nickeline (nickel monoarsenide), (11-20)-oriented surface, 11.0 Å thin film; PBEsol; electronic density of states near the Fermi level (within about 0.2 eV): 0.635 states/eV per atom
W3MoS8 in Imm2, neutral W vacancy (site 1 of 2), 24-atom cell, from the pure elements; PBE+D3(BJ); formation enthalpy: 6.17 eV
ordered Hf0.25Ti0.25Zr0.5O2 in No. 1; PET-MAD-S 1.6 (machine-learned potential); enthalpy of mixing ΔH_mix from the Pc end members HfZrO4 and TiZrO4: 13.25 meV/atom
Mg4SSe3 in P-6m2, (11-20) surface, 11.1 Å film; LDA; calculated Eg: 2.04 eV
YSc2N3 in No. 12, neutral N vacancy (V_N) (site 3 of 4), 24-atom supercell, elemental reference states; r²SCAN; formation enthalpy: 4.03 eV
2H-molybdenum(IV) sulfide in No. 194, neutral S-on-Mo antisite defect (S_Mo), +1% biaxial strain in the (0001) plane, 24-atom supercell; PBE+D3(BJ); mean radial shift ⟨Δr⟩ of the defect's first neighbours (negative if inward): 0.026 Å; max. displacement of host atoms: 0.053 Å
(110)-oriented Cd2Sn3O8 surface in No. 12, 10.9 Å thin film; PBEsol; E_vac − E_CBM: 5.68 eV
wurtzite MgTe in P63mc, neutral Mg vacancy, 36-atom cell, Te-rich; PBE; formation enthalpy: 2.21 eV